Computed values

Crystal  Space group  System  Theory  Remark  Ionization energy [eV]  measured
zinc-blende Si₀.₅Sn₀.₅(110) surface  -  6.4 Å film with H-terminated surfaces  DFT-LDA  -  4.69  -
ZrTiO4  C2/m  (001) surface, 6.5 Å film  AM05  -  8.10  -
monoclinic ordered AlP₀.₅As₀.₅(010) surface  Cm, no. 8  6.0 Å slab  PBE0@PBE  -  6.24  -
Ca2SrPBi  P4/mmm  (110) surface, 9.2 Å film  GGA-PBE  -  3.57  -
monoclinic CuNaO₂(100) surface  C2/m, no. 12  8.6 Å slab  GGA-PBE  -  5.45  -
ZnO  -  (10-10) film, about 14 Å thick  GGA-PBE  -  5.79  -
monoclinic ordered SnS₀.₅Te₀.₅(010) surface  Cm, no. 8  6.4 Å slab  GGA-PBEsol  -  4.31  -
CaF2  Fm-3m  (111) surface, 12.5 Å film  GGA-PBE  -  8.05  CaF2 (Fm-3m): ionisation energy = 11.96 eV (printed as work function, counted from valence band top)
tetragonal ZrPbS₂F₂  P4mm, no. 99  atomically thin sheet, 1 ML  DFT-LDA  doubtful  7.21  -
tetragonal ordered Sc₀.₅In₀.₅N(110) surface  P4/mmm, no. 123  4.5 Å slab  PBE0  -  4.44  -
monoclinic PtSnS₄  P2/m, no. 10  atomically thin sheet, 1 ML  HSE06@PBE  -  6.69  -
α-quartz SiO₂(0001) surface  P3₂21, no. 154  9.1 Å slab  GGA-PBE  -  8.12  SiO2 (amorphous): ionisation energy = 9.4 eV
rhombohedral BiSbBr₆  R3, no. 146  atomically thin sheet, 1 ML  DFT-LDA  -  7.02  -
rhombohedral BiSnSbS₄  R3m, no. 160  atomically thin sheet, 2-layer-thick film  PBE0@PBE  doubtful  6.43  -
Ga2PAs  R3m  (11-20) surface, 7.8 Å film  r²SCAN  -  5.37  -
Li3Bi  P63/mmc  (0001) surface, 17.0 Å film  r²SCAN+D3(BJ)  -  3.13  Li3Bi (Fm-3m): ionisation energy = 3.6 eV (photoemissive threshold)